PBE+D3(BJ) predicts that Cd3ZnTeSe3 in R3m (remark: doubtful: it includes the strain energy of another functional's geometry) has a mixing energy relative to Cd3ZnTe4 and Cd3ZnSe4 in the P-43m structure of 11.74 meV atom⁻¹.